First-principles data

With TASK, we obtain for PbCO3 (Pmmn) (at 2 GPa) a calculated direct gap Eg,dir of 5.127 eV. Experiment gives PbCO3 (Pnma) at ambient pressure a band gap of 4.4 eV.